NiAs-type ZrTe (P6_3/mmc, no. 194) by WC (remark: doubtful: it includes the strain energy of another functional's geometry) → energy difference ΔE with respect to the P-6m2 phase 54.19 meV atom⁻¹
Al2Sr2Se5 (Ima2, no. 46) by GGA-PBEsol → average volume per atom 26.0 Å3/atom
ZrVCu2Ga4 (P4mm), +3% uniaxial strain along [100] by HSE12s → electronic density of states near the Fermi level (within about 0.2 eV) 0.403 states/eV per atom
Cu3AsS3Se (Cm, no. 8) by MACE-MPA-0 (machine-learned potential) → Voigt–Reuss–Hill shear modulus 21.48 GPa, Young's modulus (Voigt–Reuss–Hill average) 57.55 GPa, Voigt-Reuss-Hill Poisson ratio ν_VRH 0.340, polycrystalline longitudinal sound velocity 4.334 km s⁻¹, transverse sound velocity vt of the polycrystalline aggregate 2.135 km s⁻¹, elastic Debye temperature θD 265.6 K
V4NiGaC2 (P-6m2) by SevenNet-0 (machine-learned potential) → elastic stiffness constant C44 51.97 GPa, Voigt-Reuss-Hill Poisson ratio ν_VRH 0.375, polycrystalline longitudinal sound velocity 6.146 km s⁻¹, transverse sound velocity vt of the polycrystalline aggregate 2.746 km s⁻¹, elastic Debye temperature θD 407.1 K
PtBaK2O4 (I-4m2, no. 119) by SCAN → electronic density of states near the Fermi level (within about 0.2 eV) 1.399 states/eV per atom
Hf4Se5S3 (Pm), Pm order with 54% unlike pairs by RS-DDH → theoretical Eg^dir 1.202 eV
Rh2Pd3 (R-3m), at 6 GPa by r²SCAN → electronic density of states near the Fermi level (within about 0.2 eV) 1.625 states/eV per atom